With r²SCAN+rVV10, we obtain for Pd2/Mo(110) (most stable flat-lying geometry) a shortest Pd-Pd distance within the cluster of 2.84 Å, a shortest distance to a surface Mo atom of 2.54 Å, a net Bader charge on the cluster of -1.06 e, a net Hirshfeld spin moment on the cluster of 0.0 μB and an adhesion energy against the free cluster frozen in this shape (positive if bound) of 8.60 eV.
With r²SCAN+rVV10, we obtain for Pd_4 on one layer of hexagonal BN (h-BN) (lowest in energy among the heaped or upright isomers) a shortest Pd-Pd distance within the cluster of 2.53 Å, a shortest distance to a surface N atom of 2.38 Å, a net Bader charge on the cluster of 0.06 e, a net Hirshfeld spin moment on the cluster of 1.8 μB and an adhesion energy against the free cluster frozen in this shape (positive if bound) of 1.83 eV.
With r²SCAN+rVV10, we obtain for 5-atom palladium nucleus on α-cristobalite SiO₂(101) bearing 4.9 single (non-geminal) silanols per nm² (most stable flat-lying geometry) (remark: may include a change of the surface itself; the flat form isn't level) a shortest Pd-Pd distance within the cluster of 2.52 Å, a shortest distance to a surface O atom of 2.22 Å, a net Bader charge on the cluster of 0.11 e, a net Hirshfeld spin moment on the cluster of 2.0 μB and an adhesion energy against the free cluster frozen in this shape (positive if bound) of 2.27 eV.
Calculations on Pd_5 cluster on monolayer MoS₂ (most stable flat-lying geometry) with r²SCAN+rVV10 yield a shortest Pd-Pd distance within the cluster of 2.85 Å, a shortest distance to a surface S atom of 2.23 Å, a net Bader charge on the cluster of 0.63 e, a net Hirshfeld spin moment on the cluster of 0.0 μB and an adhesion energy against the free cluster frozen in this shape (positive if bound) of 7.59 eV.